Relaxed structures from a DFT study of Si on Ga's site at the perfect screw dislocation in GaAs (F-43m)

They can include metastable forms and reference structures, such as a clean host or a free molecule. Learned potentials proposed many of the starting structures, and made any amorphous part.

The defect in the dipole's cell (As288Ga287Si, charge -1), relaxed in r2SCAN:
576
Lattice="21.2493 -19.6576 2.0034 20.655 19.6576 -2.0062 0 0 16.0337" pbc="T T T"
Ga 30.108 10.234 -0.965
As 13.841 9.349 -0.751
As 27.774 9.477 -0.75
Ga 13.839 6.896 -0.681
As 25.46 6.19 -0.565
Ga 16.157 10.178 -0.599
Ga 23.126 10.261 -0.565
As 16.156 12.631 -0.558
Ga 25.432 13.558 -0.588
As 18.512 6.122 -0.506
Ga 20.823 6.964 -0.488
As 20.813 9.419 -0.528
As 23.117 12.717 -0.502
Ga 18.463 13.474 -0.47
Ga 18.541 3.67 -0.364
As 18.441 15.926 -0.317
Ga 20.737 16.783 -0.289
Ga 40.727 0.396 0.035
As 20.653 19.231 -0.015
Ga 5.79 0.484 0.117
Si 29.937 0.614 0.13
Ga 14.124 -2.955 0.38
As 5.688 2.924 0.387
Ga 28.041 -2.838 0.472
Ga 35.98 3.601 0.455
As 33.666 2.739 0.641
Ga 8.002 3.7 0.618
As 11.855 -3.882 0.693
As 8.009 6.166 0.729
As 30.406 -6.959 0.819
Ga 11.813 -6.297 0.776
Ga 31.29 6.942 0.918
As 10.336 9.408 0.975
As 31.292 9.404 0.987
As 9.461 -6.968 1.124
Ga 10.33 6.948 1.057
Ga 32.731 -6.193 1.157
As 32.736 -3.742 1.188
As 28.94 6.249 1.206
Ga 12.665 10.191 1.207
As 12.726 2.787 1.327
Ga 28.928 3.829 1.313
Ga 26.617 10.28 1.301
As 15.017 6.093 1.369
As 17.325 9.378 1.424
As 24.298 9.455 1.424
As 26.618 12.742 1.37
Ga 14.978 13.457 1.429
Ga 7.041 -2.768 1.532
Ga 15.031 3.636 1.516
As 21.992 6.155 1.525
Ga 17.333 6.924 1.473
Ga 24.303 6.999 1.452
Ga 19.638 10.218 1.476
As 19.626 12.672 1.53
Ga 21.934 13.515 1.526
As 4.741 -3.64 1.591
Ga 35.039 -2.933 1.574
As 26.645 2.91 1.567
As 10.712 -0.566 1.66
As 19.712 2.849 1.677
Ga 22.015 3.7 1.664
As 21.899 15.967 1.687
Ga 12.946 0.371 1.915
Ga 26.622 0.447 1.895
As 17.504 -0.454 2.021
As 34.895 -0.506 1.977
As 24.352 -0.397 1.955
Ga 2.275 0.437 2.013
Ga 19.798 0.402 1.969
Ga 37.207 0.352 2.024
As 6.958 -0.332 2.1
As 20.002 -16.811 2.307
Ga 22.303 -15.956 2.315
As 22.204 -3.69 2.277
Ga 17.572 -2.906 2.271
Ga 24.51 -2.837 2.317
As 22.28 -13.502 2.448
As 19.925 -6.989 2.438
Ga 22.236 -6.143 2.438
As 15.271 -3.754 2.401
As 37.154 2.797 2.412
Ga 4.53 3.733 2.409
Ga 17.622 -12.749 2.499
Ga 24.591 -12.663 2.516
As 17.619 -10.289 2.546
As 24.59 -10.206 2.542
Ga 19.933 -9.446 2.491
Ga 15.28 -6.209 2.539
As 15.306 -13.589 2.604
As 26.906 -6.911 2.59
As 29.276 -3.651 2.563
Ga 10.613 -2.913 2.613
Ga 26.902 -9.362 2.669
Ga 30.102 0.589 2.658
As 9.175 3.015 2.72
Ga 12.966 -9.484 2.765
As 12.97 -7.032 2.775
Ga 29.235 -6.103 2.76
Ga 32.473 3.631 2.779
As 32.476 6.097 2.852
Ga 30.116 10.238 3.046
Ga 31.604 -2.864 3.147
Ga 9.076 0.61 3.068
As 11.523 6.114 3.13
As 33.913 -7.017 3.199
Ga 8.291 -6.101 3.194
As 30.132 2.967 3.215
Ga 11.523 3.647 3.225
Ga 13.841 6.925 3.33
Ga 27.792 6.991 3.281
As 13.832 9.385 3.26
As 27.788 9.452 3.272
As 8.317 -3.629 3.366
As 25.471 6.184 3.446
Ga 16.152 10.196 3.41
Ga 23.122 10.253 3.444
As 16.142 12.649 3.449
Ga 25.427 13.55 3.412
As 18.505 6.112 3.5
Ga 20.816 6.957 3.518
As 20.809 9.413 3.478
As 23.114 12.709 3.503
Ga 18.452 13.487 3.54
As 36.211 -3.753 3.579
As 16.218 2.811 3.58
Ga 18.53 3.657 3.645
Ga 25.492 3.729 3.57
Ga 38.508 -2.908 3.702
Ga 3.542 -2.833 3.654
As 23.189 2.884 3.684
As 18.421 15.94 3.693
Ga 20.72 16.79 3.724
As 27.969 -0.31 3.815
As 38.436 -0.46 3.977
As 3.384 -0.394 3.998
As 20.978 -0.423 3.989
Ga 16.264 0.372 3.963
Ga 23.266 0.434 3.96
Ga 40.727 0.396 4.019
As 20.631 19.239 4.006
As 31.503 -0.666 4.077
As 13.936 -0.483 4.066
Ga 33.732 0.267 4.098
Ga 5.651 0.441 4.079
As 23.477 -16.771 4.295
Ga 18.808 -16.009 4.343
As 18.743 -3.728 4.287
Ga 21.044 -2.873 4.254
Ga 18.764 -6.182 4.437
As 25.725 -3.626 4.369
Ga 14.079 -2.928 4.387
Ga 28.045 -2.744 4.413
As 5.708 2.91 4.396
As 18.794 -13.549 4.483
As 25.762 -13.47 4.526
Ga 21.107 -12.701 4.461
As 21.105 -10.242 4.498
Ga 23.42 -9.396 4.53
As 16.455 -7.024 4.528
As 23.418 -6.937 4.466
Ga 35.939 3.597 4.482
Ga 16.456 -9.48 4.568
Ga 25.736 -6.085 4.55
Ga 14.144 -12.77 4.658
Ga 28.075 -12.644 4.694
As 14.146 -10.315 4.719
As 28.08 -10.192 4.696
As 11.746 -3.665 4.679
As 33.64 2.727 4.675
Ga 7.996 3.839 4.677
As 30.418 -6.944 4.833
Ga 11.761 -6.152 4.776
As 7.988 6.261 4.751
Ga 30.405 -9.398 4.924
Ga 31.29 6.923 4.927
As 10.339 9.426 4.981
As 31.29 9.389 4.993
As 9.453 -6.953 5.139
Ga 10.334 6.969 5.061
Ga 32.759 -6.206 5.186
As 32.763 -3.79 5.214
As 28.976 6.12 5.232
Ga 12.664 10.21 5.238
Ga 26.609 10.283 5.298
As 12.72 2.736 5.364
Ga 28.987 3.637 5.366
As 15.012 6.076 5.373
As 17.324 9.376 5.426
As 24.295 9.446 5.429
As 26.603 12.736 5.376
Ga 7.06 -2.809 5.505
Ga 15.028 3.612 5.531
As 21.989 6.153 5.528
Ga 17.328 6.918 5.479
Ga 24.301 6.989 5.458
Ga 19.638 10.218 5.481
As 19.63 12.675 5.531
Ga 14.978 13.46 5.453
Ga 21.94 13.52 5.53
As 4.746 -3.655 5.589
Ga 35.04 -2.929 5.595
As 26.653 2.91 5.581
Ga 9.039 0.559 5.674
As 19.712 2.848 5.679
Ga 22.016 3.699 5.664
As 21.91 15.976 5.686
Ga 26.804 0.468 5.835
Ga 19.788 0.398 5.935
As 17.503 -0.463 5.962
As 35.036 -0.498 6.014
As 6.831 -0.388 6.029
As 24.476 -0.38 5.974
Ga 37.291 0.349 6.032
Ga 12.85 0.33 6.129
Ga 2.27 0.438 6.057
As 19.997 -16.812 6.309
Ga 22.299 -15.962 6.317
As 22.221 -3.682 6.29
Ga 17.564 -2.911 6.262
Ga 24.53 -2.825 6.318
Ga 22.243 -6.138 6.448
As 15.264 -3.763 6.381
As 37.172 2.797 6.411
Ga 4.527 3.732 6.389
As 22.285 -13.505 6.453
Ga 17.615 -12.748 6.512
Ga 24.596 -12.658 6.524
As 24.594 -10.202 6.548
Ga 19.933 -9.442 6.503
As 19.93 -6.984 6.451
Ga 15.278 -6.217 6.533
As 15.303 -13.591 6.626
As 17.62 -10.286 6.56
As 26.917 -6.908 6.592
As 29.268 -3.597 6.56
Ga 12.961 -9.488 6.74
Ga 26.914 -9.367 6.67
As 12.961 -7.032 6.722
As 9.169 2.874 6.651
Ga 29.238 -6.056 6.757
Ga 10.61 -3.016 6.825
Ga 32.423 3.591 6.819
As 32.461 6.075 6.87
Ga 30.109 10.228 7.049
Ga 31.603 -2.832 7.143
As 10.695 -0.59 7.081
As 31.709 -0.422 7.092
As 11.508 6.108 7.13
As 33.908 -6.996 7.248
Ga 8.27 -6.11 7.211
Ga 11.479 3.646 7.198
Ga 27.784 7.001 7.241
Ga 13.838 6.901 7.332
As 13.84 9.355 7.26
As 27.781 9.453 7.257
As 8.273 -3.652 7.403
As 30.119 2.814 7.372
As 25.472 6.174 7.448
Ga 16.156 10.182 7.417
Ga 23.127 10.26 7.447
Ga 25.432 13.557 7.424
As 18.513 6.121 7.506
Ga 20.824 6.963 7.524
As 20.814 9.418 7.484
As 16.155 12.635 7.455
As 23.117 12.717 7.51
Ga 18.461 13.478 7.546
As 36.207 -3.75 7.605
As 16.242 2.814 7.592
Ga 18.541 3.669 7.648
Ga 25.493 3.716 7.594
Ga 38.502 -2.904 7.728
Ga 3.557 -2.825 7.654
As 23.182 2.884 7.685
As 18.437 15.931 7.697
Ga 20.735 16.786 7.728
Ga 23.242 0.432 7.921
As 38.428 -0.457 8.026
As 3.482 -0.381 8.01
As 20.941 -0.421 7.977
As 27.822 -0.379 7.974
Ga 16.431 0.378 7.961
Ga 40.71 0.398 8.049
As 20.65 19.235 7.996
As 14.189 -0.505 8.052
Ga 33.761 0.283 8.09
Ga 5.785 0.485 8.132
As 23.47 -16.767 8.304
Ga 18.813 -16.001 8.349
As 18.727 -3.722 8.29
Ga 21.031 -2.87 8.252
Ga 18.753 -6.178 8.443
As 25.705 -3.655 8.385
Ga 14.124 -2.956 8.395
As 5.686 2.925 8.402
As 18.802 -13.544 8.489
As 25.764 -13.468 8.537
Ga 21.111 -12.701 8.465
As 21.108 -10.245 8.504
Ga 23.421 -9.402 8.537
As 16.441 -7.017 8.537
As 23.414 -6.948 8.475
Ga 28.019 -2.8 8.452
Ga 30.048 0.482 8.499
Ga 35.972 3.616 8.475
Ga 16.445 -9.476 8.577
Ga 25.729 -6.106 8.555
Ga 8.001 3.701 8.634
Ga 14.123 -12.76 8.667
Ga 28.072 -12.622 8.736
As 14.124 -10.292 8.727
As 28.08 -10.172 8.721
As 11.855 -3.883 8.709
As 33.684 2.745 8.68
As 8.009 6.167 8.744
As 30.412 -6.924 8.835
Ga 11.812 -6.299 8.791
Ga 30.411 -9.388 8.934
Ga 31.291 6.949 8.926
As 10.337 9.409 8.986
As 31.293 9.41 9.004
As 9.461 -6.972 9.138
Ga 10.33 6.949 9.071
Ga 32.723 -6.123 9.208
As 28.941 6.257 9.237
Ga 12.669 10.184 9.222
As 32.711 -3.652 9.27
As 12.727 2.784 9.341
Ga 28.955 3.834 9.3
Ga 26.62 10.276 9.304
As 15.02 6.088 9.379
As 17.328 9.375 9.436
As 24.299 9.453 9.434
As 26.619 12.739 9.379
Ga 7.041 -2.768 9.546
Ga 15.031 3.632 9.528
As 21.993 6.154 9.535
Ga 17.334 6.921 9.486
Ga 24.306 6.996 9.457
Ga 19.64 10.216 9.489
As 19.631 12.67 9.541
Ga 14.988 13.445 9.453
Ga 21.938 13.514 9.539
As 4.741 -3.64 9.603
Ga 35.035 -2.932 9.62
As 26.664 2.908 9.594
As 10.713 -0.568 9.675
As 19.711 2.849 9.689
Ga 22.014 3.697 9.671
As 21.904 15.967 9.699
Ga 12.947 0.37 9.929
Ga 26.6 0.437 9.892
As 17.505 -0.454 10.032
As 34.971 -0.495 10.048
As 24.334 -0.398 9.988
Ga 2.273 0.438 10.027
Ga 19.8 0.401 9.973
As 6.957 -0.333 10.113
Ga 37.257 0.374 10.073
As 20 -16.808 10.318
Ga 22.302 -15.955 10.329
As 22.198 -3.692 10.293
Ga 17.574 -2.905 10.284
Ga 24.501 -2.838 10.321
As 15.272 -3.752 10.417
As 37.177 2.818 10.423
Ga 4.53 3.732 10.424
As 22.282 -13.499 10.463
Ga 17.626 -12.741 10.516
Ga 24.593 -12.66 10.532
Ga 19.934 -9.443 10.507
As 19.924 -6.988 10.454
Ga 22.235 -6.144 10.452
As 15.315 -13.577 10.622
As 17.622 -10.283 10.563
As 24.594 -10.202 10.558
As 26.913 -6.9 10.608
Ga 15.281 -6.207 10.555
As 29.266 -3.614 10.597
Ga 10.613 -2.914 10.628
Ga 26.908 -9.354 10.686
As 9.174 3.013 10.735
Ga 12.967 -9.479 10.78
As 12.971 -7.028 10.792
Ga 29.245 -6.082 10.78
Ga 32.487 3.651 10.77
As 32.475 6.114 10.87
Ga 29.965 0.645 11.009
Ga 9.075 0.609 11.082
As 11.524 6.108 11.143
Ga 30.114 10.246 11.059
As 33.923 -7.024 11.211
Ga 8.291 -6.101 11.207
Ga 11.523 3.642 11.239
Ga 31.571 -2.887 11.317
As 30.124 3.049 11.284
Ga 13.846 6.91 11.342
Ga 27.778 7.019 11.287
As 13.841 9.365 11.268
As 27.783 9.472 11.287
As 8.316 -3.629 11.38
Ga 16.159 10.182 11.426
Ga 25.429 13.548 11.424
As 18.505 6.111 11.514
As 25.464 6.193 11.46
Ga 20.817 6.956 11.53
As 20.81 9.411 11.492
Ga 23.124 10.253 11.455
As 16.157 12.635 11.465
As 23.116 12.708 11.517
As 36.229 -3.763 11.601
As 16.217 2.81 11.595
Ga 25.479 3.739 11.567
Ga 18.464 13.478 11.556
Ga 38.525 -2.91 11.726
Ga 3.546 -2.833 11.667
As 23.178 2.89 11.697
Ga 18.529 3.655 11.658
As 18.439 15.931 11.708
Ga 20.735 16.787 11.74
As 27.862 -0.332 11.904
As 38.472 -0.459 12.012
As 3.386 -0.394 12.011
As 20.956 -0.424 12.006
Ga 16.265 0.372 11.976
Ga 23.231 0.441 11.97
Ga 40.756 0.398 12.047
As 20.651 19.235 12.03
As 13.937 -0.483 12.081
Ga 33.878 0.349 12.126
Ga 5.652 0.44 12.093
As 23.477 -16.77 12.309
As 18.738 -3.727 12.304
Ga 21.039 -2.874 12.269
As 31.617 -0.554 12.316
Ga 18.827 -15.998 12.359
As 25.689 -3.639 12.39
Ga 14.08 -2.927 12.403
Ga 27.992 -2.767 12.438
As 5.707 2.908 12.412
As 18.803 -13.541 12.499
As 25.761 -13.472 12.543
Ga 21.113 -12.697 12.478
As 21.106 -10.24 12.514
Ga 23.42 -9.399 12.546
As 16.455 -7.021 12.545
As 23.412 -6.941 12.483
Ga 18.763 -6.181 12.453
Ga 35.989 3.627 12.49
Ga 16.458 -9.476 12.584
Ga 25.727 -6.097 12.566
Ga 14.146 -12.76 12.668
Ga 28.075 -12.649 12.71
As 14.147 -10.308 12.736
As 28.079 -10.196 12.713
As 11.746 -3.662 12.695
As 33.681 2.778 12.671
Ga 7.995 3.834 12.693
As 30.416 -6.96 12.848
Ga 11.761 -6.148 12.792
As 7.987 6.255 12.768
Ga 30.407 -9.415 12.94
Ga 31.282 6.941 12.933
As 10.342 9.41 12.996
As 31.288 9.402 13.011
Ga 10.334 6.956 13.077
As 9.453 -6.946 13.156
Ga 32.765 -6.269 13.203
Ga 12.674 10.17 13.246
As 32.794 -3.843 13.262
Ga 28.932 3.731 13.333
As 28.951 6.189 13.263
Ga 26.604 10.294 13.316
As 12.72 2.735 13.381
As 15.013 6.073 13.391
As 17.327 9.37 13.445
As 24.292 9.452 13.447
As 26.601 12.745 13.394
Ga 7.061 -2.809 13.521
Ga 15.029 3.609 13.549
As 21.984 6.158 13.546
Ga 17.33 6.913 13.497
Ga 24.294 6.996 13.471
Ga 19.641 10.213 13.498
Ga 14.99 13.439 13.465
Ga 21.945 13.517 13.547
As 4.748 -3.656 13.603
Ga 35.074 -2.959 13.618
As 26.626 2.938 13.593
As 19.635 12.669 13.55
Ga 9.039 0.557 13.689
As 19.706 2.85 13.696
Ga 22.008 3.704 13.679
As 21.916 15.972 13.705
Ga 26.697 0.497 13.848
As 17.495 -0.462 13.982
As 35.096 -0.513 14.019
As 6.832 -0.388 14.044
As 24.411 -0.377 14.001
Ga 19.776 0.4 13.954
Ga 12.852 0.33 14.146
Ga 2.284 0.437 14.076
Ga 37.352 0.364 14.067
As 20.009 -16.81 14.326
Ga 22.308 -15.961 14.335
As 22.209 -3.682 14.31
Ga 17.562 -2.91 14.28
Ga 24.512 -2.822 14.34
As 15.263 -3.762 14.399
As 37.191 2.805 14.427
Ga 4.528 3.729 14.408
As 22.287 -13.504 14.471
Ga 17.629 -12.737 14.528
Ga 24.597 -12.662 14.542
Ga 19.937 -9.439 14.52
As 19.928 -6.982 14.469
Ga 22.241 -6.138 14.466
As 15.314 -13.571 14.639
As 17.624 -10.279 14.577
As 24.59 -10.207 14.566
As 26.902 -6.926 14.61
Ga 15.278 -6.216 14.551
As 29.216 -3.655 14.576
Ga 26.908 -9.384 14.689
As 12.96 -7.028 14.74
As 9.169 2.872 14.668
Ga 12.961 -9.483 14.756
Ga 29.226 -6.116 14.782
Ga 10.611 -3.014 14.843
Ga 32.463 3.605 14.796
As 32.445 6.08 14.877
As 31.627 -0.547 14.967
As 10.696 -0.589 15.099
As 11.508 6.106 15.149
As 33.929 -7.046 15.249
Ga 8.27 -6.107 15.229
Ga 31.544 -3.013 15.158
Ga 11.479 3.644 15.217
As 30.09 2.877 15.332
Ga 27.763 7.035 15.27
As 8.273 -3.65 15.421
As 36.231 -3.769 15.62
As 16.242 2.816 15.614
Ga 25.472 3.737 15.609
Ga 38.524 -2.914 15.738
Ga 3.562 -2.827 15.672
As 23.169 2.891 15.704
As 27.8 -0.372 15.928
As 3.488 -0.383 16.032
As 20.921 -0.421 16.002
Ga 33.803 0.327 15.982
Ga 16.429 0.38 15.984
Ga 23.211 0.44 15.954
As 14.188 -0.504 16.071
As 38.451 -0.469 16.052
As 23.473 -16.769 16.324
As 18.723 -3.723 16.31
Ga 21.026 -2.87 16.276
Ga 18.835 -15.996 16.368
As 25.706 -3.637 16.4
As 18.807 -13.541 16.506
Ga 21.117 -12.697 16.483
As 21.11 -10.241 16.522
As 23.417 -6.941 16.493
Ga 18.751 -6.18 16.462
As 25.763 -13.473 16.555
Ga 16.443 -9.48 16.594
Ga 23.424 -9.398 16.556
As 16.439 -7.02 16.555
Ga 25.735 -6.1 16.575
Ga 14.123 -12.765 16.681
As 14.12 -10.296 16.743
As 28.075 -10.185 16.739
Ga 28.07 -12.632 16.754
Ga 30.41 -9.415 16.95
